DFT results

* monoclinic YAu6Al in C2/m, monoclinic, neutral yttrium vacancy, 32-atom cell: r2SCAN meta-GGA density of states within about 0.4 eV of the Fermi level 0.300 states/eV per atom
* tetragonal Mg2AgAlS4(100) surface in I-42m, tetragonal, 11.3 Å film: HSE06 hybrid DFT ionization potential 6.9 eV